First-principles data

Task: estimate the DFT-LDA result for the (101) surface of Ti5InBi2 (I4/mcm) (12.0 Å film).
Answer: theoretical energy gap 0.00 eV

Task: estimate the DFT (PBEsol) result for lithium incorporated on the niobium sublattice (LiNb) in Nb3Rh (Pm-3n) (1 out of 24).
Answer: ΔE_sub 1.25 eV